First-principles data

Cd2HgSe4Zn (space group Pc) by PET-MAD-S 1.6 (machine-learned potential) -> shear modulus (Hill average) 17.06 GPa, Young's modulus (Hill average) 45.97 GPa, highest zone-centre vibration of the computed cell 201.7 cm⁻¹, energy of mixing from CdHgSe2 and CdZnSe2 in the Pmn21 structure 5.264 meV/atom
Ge2O6Ti (space group C2) by rigid-ion Morse (force field) -> volume 17.6 Å³/atom
O2Si (space group P1), neutral Si vacancy (V_Si) (site 3 of 4), Si-rich case, periodic cell with 24 atoms by MACE-MPA-0 (machine-learned potential) -> formation energy 14.22 eV
S4Se2W3 (space group Cm) by HSE06@PBE -> calculated smallest direct gap 2.027 eV
CoNiO6Ti2 (space group R3) by PET-OMat-S (machine-learned potential) (remark: not the ground state) -> transverse speed of sound in a polycrystal 3.875 km/s, elastic Debye temperature 590.0 K
Cl12Cs3Sn2Tl (space group P-4m2) by r²SCAN -> calculated band gap 3.13 eV
Ge2SeSnTe2 (space group P3m1) by r²SCAN -> lattice constant a 4.197 Å, lattice constant c 11.09 Å, density 5.875 g/cm³, mean distance to the nearest neighbour 2.821 Å, shortest distance between two atoms 2.814 Å
zinc-blende AlP (space group F-43m), (110) surface, 13.6 Å film by HSE06@PBE -> electron affinity 4.38 eV
N5Nb4Ta (space group I4/m) by PBEsol -> lattice constant a 6.961 Å, lattice constant c 4.354 Å, density 9.801 g/cm³, mean distance to the nearest neighbour 2.147 Å, shortest distance between two atoms 2.127 Å
InS3Sc (space group P63/mmc), neutral In interstitial (In_i), relative to the pure elements, supercell of 30 atoms by PBE (remark: doubtful) -> formation energy 0.99 eV
GaNbO4 (100) (space group C2/m), 11.9 Å thin film by HSE06@PBE -> electron affinity 3.62 eV
BiLiO3 (11-20) (space group R-3c), 10.8 Å thin film by LDA -> electron affinity 7.46 eV